Calculated properties

## the first transition state in the aqueous cleavage of the Ge-H bond of GeH(GeH3)(OH)-H (a cluster model of germanium) by F⁻, 3 further explicit waters, etchant at 1 mol/L, associative path; at this point: Ge-F forms
B3LYP-D4/C-PCM results
Ge-H bond distance (bond to the leaving group): 1.577 Å
unsigned wavenumber of the imaginary mode: 37 cm-1
forming Ge–F bond distance: 2.508 Å
angle between the forming bond and the leaving-group bond: 178 degrees

## the second transition state in the aqueous oxidation of the Ge-H bond of Ge(SiH3)2F-H (a cluster model of SiGe) by H2O2, 3 further explicit waters, etchant at 1 mol/L, multistep oxidation; at this point: Ge-O forms, H-O forms, Ge-H breaks and O-O breaks
B3LYP-D4/C-PCM results
Ge-H bond distance (bond to the leaving group): 1.623 Å
unsigned wavenumber of the imaginary mode: 760 cm-1

## gaseous GeH2(vinyl)⁻, singlet, anion of: dihydrido(vinyl)germanium
ωB97X-D3(BJ) results
centre-to-ligand Ge–H distance: 1.604 Å
centre-to-ligand Ge–C distance: 2.011 Å
minimum C-Ge-H angle: 95 degrees
max. bond angle C-Ge-H: 96 degrees
H–Ge–H angle: 95 degrees

## second intermediate in the aqueous cleavage of the Ge-H bond of GeF3-H by HF, 3 further explicit waters, etchant at 1 mol/L, associative path; at this point: adduct
B3LYP-D4/C-PCM results
Ge-H bond distance (bond to the leaving group): 1.527 Å
new-bond length d(Ge–O): 2.157 Å
angle of the new bond relative to the bond to the leaving group: 87 degrees

## the intermediate in the aqueous oxidation of the Ge-H bond of GeH(SiH3)F-H (a cluster model of SiGe) by peracetic acid, 3 further explicit waters, etchant at 1 mol/L, multistep oxidation; at this point: adduct
B3LYP-D4/C-PCM results
Ge-H bond distance (bond to the leaving group): 1.529 Å
new-bond length d(Ge–O): 2.377 Å
angle of the new bond relative to the bond to the leaving group: 82 degrees

## intermediate in the aqueous oxidation of the Ge-H bond of Ge(OH)3-H by HO2⁻, 3 further explicit waters, etchant at 1 mol/L, multistep oxidation; at this point: adduct
B3LYP-D4/C-PCM results
Ge-H bond distance (bond to the leaving group): 1.539 Å

## gaseous GeH(OH)3⁺, doublet, cation of: trihydroxygermane
ωB97X-D3(BJ) results
centre-to-ligand Ge–H distance: 1.509 Å
shortest center-to-ligand Ge-O distance: 1.709 Å
longest Ge(center)–O(ligand) distance: 1.822 Å
minimum H-Ge-O angle: 113 degrees
max. bond angle H-Ge-O: 126 degrees
minimum O-Ge-O angle: 75 degrees

## third transition state in the aqueous cleavage of the Ge-H bond of Ge(GeH3)F2-H (a cluster model of germanium) by F⁻, 3 further explicit waters, etchant at 1 mol/L, associative path; at this point: Ge-H breaks and 3 H transfers
B3LYP-D4/C-PCM results
Ge-H bond distance (bond to the leaving group): 1.771 Å
unsigned wavenumber of the imaginary mode: 1045 cm-1

## gaseous GeH2(OMe2)⁺, doublet, cation of: (dimethyl ether)dihydridogermanium
ωB97X-D3(BJ) results
centre-to-ligand Ge–H distance: 1.534 Å
germanium–oxygen distance: 1.930 Å
H–Ge–H angle: 118 degrees
angle subtended at Ge by H and O: 99 degrees

## second intermediate in the aqueous cleavage of the Ge-H bond of Ge(SiH3)2(OH)-H (a cluster model of SiGe) by OH⁻, 3 further explicit waters, etchant at 1 mol/L, associative path; at this point: with the bond broken and a new group on the center
B3LYP-D4/C-PCM results
Ge-H bond distance (bond to the leaving group): 3.391 Å

## transition state in the aqueous cleavage of the Ge-H bond of GeH(GeH3)2-H (a cluster model of germanium) by HF2⁻, 3 further explicit waters, etchant at 1 mol/L, direct path with no adduct; at this point: Ge-F forms, Ge-H breaks and H transfer
B3LYP-D4/C-PCM results
Ge-H bond distance (bond to the leaving group): 1.956 Å
unsigned wavenumber of the imaginary mode: 536 cm-1
forming Ge–F bond distance: 1.997 Å
angle between the forming bond and the leaving-group bond: 175 degrees

## transition state in the aqueous cleavage of the Ge-H bond of Ge(GeH3)2(SiH3)-H (a cluster model of SiGe) by F⁻, 3 further explicit waters, etchant at 1 mol/L, direct path with no adduct; at this point: Ge-F forms, Ge-H breaks and H transfer
B3LYP-D4/C-PCM results
Ge-H bond distance (bond to the leaving group): 2.137 Å
unsigned wavenumber of the imaginary mode: 469 cm-1
forming Ge–F bond distance: 1.905 Å
angle between the forming bond and the leaving-group bond: 175 degrees